DFT results

PET-OMAD-S (machine-learned potential) gives hexagonal HfTaN₂ [P6̄m2] an atomic volume of 10.9 Å^3/atom.
PET-OMat-S (machine-learned potential) gives orthorhombic CoAgSiGe [Pmc2₁] an atomic volume of 15.2 Å^3/atom.
r²SCAN gives orthorhombic InAl₂Sb₃ [Imm2] an atomic volume of 31.3 Å^3/atom.
PBEsol gives orthorhombic NbW₂Si₆ [Fmmm] an atomic volume of 13.7 Å^3/atom.